First-principles data

| Formula | Symmetry | System | Method | Position of the first maximum in the first derivative of the full-core-hole B K-edge XAS spectrum [eV] | Position of the first B K-edge XANES peak (full core hole) [eV] | σ_abs at the first B K-edge XAS peak (FCH) [Mb] | Position of the boron K-edge absorption maximum in the full core-hole (FCH) approximation [eV] |
|---|---|---|---|---|---|---|---|
| Ag2GaBS4 | I-4 | element: B, hole: whole | r²SCAN, with a whole hole | 192.2 | 192.6 | 10.739 | 192.6 |